- ZrRu2RhB (space group P4/mmm): r²SCAN Zr-site V<sub>zz</sub> -1.05 ×10²¹ V/m², η<sub>Q</sub>(Zr) 0.00, size of the Zr NMR quadrupolar coupling C<sub>Q</sub> 4.49 MHz, Zr NQR frequency ν<sub>NQR</sub> (highest line) 1.35 MHz, Ru-site V<sub>zz</sub> -6.73 ×10²¹ V/m², η<sub>Q</sub>(Ru) 0.86
- Bi4 Mg10 Pt1 (space group No. 87): r2SCAN+rVV10 Bi-site V<sub>zz</sub> -2.05 ×10²¹ V/m², η<sub>Q</sub>(Bi) 0.54, size of the Bi NMR quadrupolar coupling C<sub>Q</sub> 20.9 MHz, Bi NQR frequency ν<sub>NQR</sub> (highest line) 3.40 MHz